Compound; Space group; Case; Functional; Remark; Result; measured
C4H5ClN2O4; P21/c; at 6 GPa; rVV10; doubtful; hole eff. mass (directional harmonic avg.) 4.876 m0; -
VMoB₃; Amm2, no. 38; Amm2 order with 39% unlike pairs; HSE12s; -; mean density of states in a window of roughly ±0.4 eV centred on EF 0.295 states/eV per atom; -
Cu₄ZnCdSn₂S₈; C2, no. 5; -1% biaxial strain in the (001) plane; PET-OMat-S (machine-learned potential); -; "energy relative to the unstrained structure 1.544 meV atom⁻¹; mean in-plane stress σ∥ (positive = tensile) -1.156 GPa"; -
HgZn₂Cd₂STe₄; P1, no. 1; P1 order with 50% unlike pairs; HSE06; -; energy difference ΔE with respect to the C2 ordered configuration 10.35 meV atom⁻¹; -
VRuCoNi; Pmmm, no. 47; -; PBEsol; -; "mean density of states in a window of roughly ±0.2 eV centred on EF 0.942 states/eV per atom; ⟨vF⟩ 2.804 10⁵ m/s; degree of spin polarisation around EF 5.40 %; maximum site-projected spin moment 0.577 Bohr magnetons; magnetocrystalline anisotropy per atom (positive favours an easy axis over an easy plane) -0.005 meV atom⁻¹; E_MCA/V (easy axis positive) -0.072 MJ/m³"; -
Ba₃Cd₂P₄; C2/m, no. 12; -; HSE06; -; computed bandgap energy 0.00 eV; -
Ta₃Ti₅; R32, no. 155; on the lattice of Ta3W5; PBEsol; -; "spectral reflectance at 589 nm 63.38 %; refractive index at 589 nm 2.992; Im(ñ) at 589 nm 4.093; refractive index at 193 nm 0.977; Im(ñ) at 193 nm 2.563"; -
SiO₂; P1, no. 1; -1% uniaxial strain along [100]; HSE06+BSE; -; "Eb (lowest direct exciton) 1.615 eV; refractive index n at 589 nm with electron-hole interaction 1.496"; "unstrained SiO2 (amorphous, fused silica glass): refractive index 1.458 (at 589 nm); unstrained SiO2 (α-quartz, P3121): exciton binding energy 0.6 eV (single crystal, approximate, absorption edge minus first exciton peak)"
CoI₃; C2/m, no. 12; -; r2SCAN+rVV10; -; V/N 31.1 Å3/atom; -
Sr₄CdS₅; I4/mmm, no. 139; -; DD-PBE0; -; computed smallest direct gap 2.890 eV; -
CsMoSO₆; P312, no. 149; -; r2SCAN; -; total magnetic moment per atom 0.11 μ_B/atom; -
Fe₄Rh; I4/m, no. 87; -; PBEsol; -; "crystal density 9.178 g/cm³; nearest-neighbor distance averaged over all atoms 2.464 Å; lattice constant a 6.431 Å; unit cell dimension c 2.855 Å; mean Rh-site bond distance (CN = 14) 2.663 Å"; -